{"formula": "periclase (magnesium oxide)", "case": "Hf substituting for Mg (Hf_Mg), charge 0, spin 1, about C2h symmetry, nucleus: Mg with 6 O at 2.10 to 2.18 Å, 2.95 Å from the atom with the most spin, mean of 2 alike", "xc": "r2SCAN on HSE06 geometries", "CQ(²⁵Mg) [MHz]": -2.68, "spin density integrated over the atom's Voronoi cell [electrons]": 0.041}